HSE06 on r²SCAN geometries run on InGaZnO₄ in a low-density amorphous state at 4.75 g/cm³, O atom (bonded to 2 Ga and 1 Zn; 2.98 Å from the defect) at an O vacancy holding one H (charge -1; as H on metal; the missing O was bonded to 2 Ga and 1 Zn; nearest metals Zn at 1.7 Å, Ga at 1.7 Å, Ga at 2.9 Å, Ga at 3.5 Å and In at 3.8 Å) (remark: such values missed their lab check; a learned potential made the glass; metals trap two of the electrons, and in HSE06 such forms are almost never as stable as charge +1) finished: ¹⁷O C_Q = 6.25 MHz